Computed values

Q: What does DFT (r2SCAN) give for monoclinic scandium copper oxide (Sc4CuO7) (space group C2/m, #12)?
A: The density of states within about 0.4 eV of the Fermi energy is 0.067 states/eV per atom.

Q: What does DFT (PBEsol) give for Sr2Ba2SiGe (space group Imma)?
A: The density of states within about 0.4 eV of the Fermi energy is 0.481 states/eV per atom.

Q: What does DFT (r2SCAN) give for trigonal Nb3Si5C8 (space group P3m1, #156) (under an applied pressure of 6 GPa)?
A: The density of states within about 0.4 eV of the Fermi energy is 0.329 states/eV per atom.

Task: estimate the DFT (PBEsol) result for Ga6NSb5 (space group P3m1).
Answer: density of states within about 0.4 eV of the Fermi energy 0.155 states/eV per atom

Task: estimate the DFT (r2SCAN) result for rhombohedral B13N2 (space group R-3m, #166).
Answer: density of states within about 0.4 eV of the Fermi energy 0.179 states/eV per atom

Task: estimate the DFT (r2SCAN) result for Cr2TaMoC4 (space group Pmm2) (Pmm2 order with 44% unlike pairs).
Answer: density of states within about 0.4 eV of the Fermi energy 0.475 states/eV per atom

Q: What does DFT (r2SCAN) give for cubic palladium selenide (Pd3Se4) (space group Fd-3m, #227)?
A: The density of states within about 0.4 eV of the Fermi energy is 0.497 states/eV per atom, the modulus of rigidity (Hill average) is 15.94 GPa, the E_VRH is 45.33 GPa, the stiffness matrix element C11 is 114.2 GPa, the stiffness matrix element C12 is 87.93 GPa and the stiffness matrix element C44 is 18.13 GPa.

Q: What does SG4 give for monoclinic Ni2Ti2SiGe (space group P21/m, #11) (under an applied pressure of 12 GPa) (remark: doubtful: the average over energy may be far from the value at the Fermi level itself, and can even change the other way)?
A: The density of states within about 0.4 eV of the Fermi energy is 0.496 states/eV per atom.

Q: What does DFT (LDA) give for trigonal W2Nb2S5Se3 (space group P3m1, #156) (under an applied pressure of 3 GPa)?
A: The density of states within about 0.4 eV of the Fermi energy is 0.453 states/eV per atom.

Task: estimate the r2SCAN+SOC result for Ba3Mg6Pt3Ag2Au (space group Fmm2) (-3% biaxial strain in the (010) plane) (remark: doubtful: the average over energy may be far from the value at the Fermi level itself, and can even change the other way).
Answer: density of states within about 0.4 eV of the Fermi energy 0.425 states/eV per atom

Q: What does DFT (LDA) give for cubic strontium tantalum oxide (Sr6TaO8) (space group Fm-3m, #225)?
A: The density of states within about 0.4 eV of the Fermi energy is 0.260 states/eV per atom.

Q: What does DFT (r2SCAN) give for trigonal AlIn2N2As (space group P3m1, #156)?
A: The density of states within about 0.4 eV of the Fermi energy is 0.206 states/eV per atom.

Task: estimate the hybrid DFT (HSE06) result for InAl3As4 (space group P2/c).
Answer: density of states within about 0.4 eV of the Fermi energy 0.338 states/eV per atom

Q: What does mBEEF give for trigonal tin platinum selenide (Sn3Pt2Se10) (space group P-3m1, #164) ((0001) biaxial strain, ε = +2%)?
A: The density of states within about 0.4 eV of the Fermi energy is 0.118 states/eV per atom.

Task: estimate the r2SCAN+D3(BJ) result for ZrTi3Te8 (space group R-3m) (remark: doubtful).
Answer: density of states within about 0.4 eV of the Fermi energy 0.388 states/eV per atom

Task: estimate the DFT (LDA) result for TaWS2Se2 (space group Pm).
Answer: density of states within about 0.4 eV of the Fermi energy 0.345 states/eV per atom

Task: estimate the DFT (PBEsol) result for orthorhombic Cr-Au compound CrAu2 (space group Pnma, #62) (remark: not the ground state).
Answer: density of states within about 0.4 eV of the Fermi energy 0.848 states/eV per atom, electron spin polarization in an energy window around E_F 46.29 %, modulus of rigidity (Hill average) 41.78 GPa, E_VRH 114.1 GPa, largest on-site spin moment 3.535 Bohr magnetons and isotropic Poisson ratio (VRH) 0.365

Task: estimate the DFT (r2SCAN) result for tetragonal barium iron nickel phosphide (Ba2FeNi3P8) (space group P-4m2, #115).
Answer: density of states within about 0.4 eV of the Fermi energy 0.450 states/eV per atom, electron spin polarization in an energy window around E_F -16.50 % and largest on-site spin moment 1.674 Bohr magnetons

Q: What does rev-vdW-DF2 give for trigonal Sn3TiS7Te (space group P3m1, #156) ([11-20] axis strained uniaxially by +1.2%) (remark: doubtful: the average over energy may be far from the value at the Fermi level itself, and can even change the other way)?
A: The density of states within about 0.4 eV of the Fermi energy is 0.353 states/eV per atom.

Q: What does optPBE-vdW give for ScTaPd6 (space group P4/mmm)?
A: The density of states within about 0.4 eV of the Fermi energy is 0.506 states/eV per atom.

Task: estimate the rMS-RPBEl result for rhombohedral Ta-Mo-Ni-Al compound TaMoNiAl9 (space group R3, #146).
Answer: density of states within about 0.4 eV of the Fermi energy 0.454 states/eV per atom

Task: estimate the DFT (r2SCAN) result for orthorhombic Fe-Ni-Pd compound Fe2Ni5Pd5 (space group Pmmm, #47) (Pmmm configuration, 67% heteroatomic pairs).
Answer: density of states within about 0.4 eV of the Fermi energy 0.777 states/eV per atom, electron spin polarization in an energy window around E_F -64.73 % and largest on-site spin moment 3.396 Bohr magnetons

Task: estimate the DFT (r2SCAN) result for Co2N (space group Pnnm).
Answer: density of states within about 0.4 eV of the Fermi energy 0.846 states/eV per atom, modulus of rigidity (Hill average) 93.78 GPa, E_VRH 252.5 GPa, isotropic Poisson ratio (VRH) 0.346, polycrystalline longitudinal sound velocity 6.973 km/s and polycrystalline transverse sound velocity 3.380 km/s

Task: estimate the DFT (r2SCAN) result for cubic zirconium boride (ZrB12) (space group Fm-3m, #225) (+2% equibiaxial strain in (001), other strain components zero).
Answer: density of states within about 0.4 eV of the Fermi energy 0.099 states/eV per atom, strain energy 11.14 meV per atom and average of the two in-plane principal stresses (tension taken as positive) 11.03 GPa

Task: estimate the DFT (r2SCAN) result for monoclinic Au-In-Sn compound Au8InSn2 (space group C2/m, #12) ((001) biaxial strain, ε = -1.5%).
Answer: density of states within about 0.4 eV of the Fermi energy 0.318 states/eV per atom

Task: estimate the DFT (PBEsol) result for cubic sodium titanium oxide (NaTi2O4) (space group Fd-3m, #227).
Answer: density of states within about 0.4 eV of the Fermi energy 0.336 states/eV per atom and total-energy difference E − E_Pnma 20.41 meV per atom

Q: What does hybrid DFT (HSE06) give for MnNi2In3 (space group P4/mmm) (at 3 GPa)?
A: The density of states within about 0.4 eV of the Fermi energy is 0.293 states/eV per atom and the largest on-site spin moment is 4.322 Bohr magnetons.

Q: What does DFT (PBEsol) give for rhombohedral Cr3Hf4C2N5 (space group R3m, #160)?
A: The density of states within about 0.4 eV of the Fermi energy is 0.405 states/eV per atom, the electron spin polarization in an energy window around E_F is 24.71 % and the largest on-site spin moment is 2.029 Bohr magnetons.

Q: What does hybrid DFT (HSE06) give for orthorhombic Ti4Zr2VNbAs4 (space group Amm2, #38)?
A: The density of states within about 0.4 eV of the Fermi energy is 0.416 states/eV per atom, the electron spin polarization in an energy window around E_F is 8.23 % and the largest on-site spin moment is 2.279 Bohr magnetons.

Task: estimate the TPSS result for LaCuNb2O7Cl (space group P4/mmm).
Answer: density of states within about 0.4 eV of the Fermi energy 0.187 states/eV per atom and largest on-site spin moment 0.000 Bohr magnetons

Task: estimate the DFT (PBEsol) result for triclinic Mn-Pd compound MnPd4 (space group P-1, #2) ([010] axis strained uniaxially by -0.5%).
Answer: density of states within about 0.4 eV of the Fermi energy 1.086 states/eV per atom, largest on-site spin moment 3.807 Bohr magnetons, strain energy 0.196 meV per atom and σ (uniaxial, tension positive) -0.887 GPa

Task: estimate the r2SCAN-L result for orthorhombic strontium iron rhodium arsenide (SrFeRhAs2) (space group F222, #22) (atomic ordering with I-4m2 symmetry).
Answer: density of states within about 0.4 eV of the Fermi energy 0.521 states/eV per atom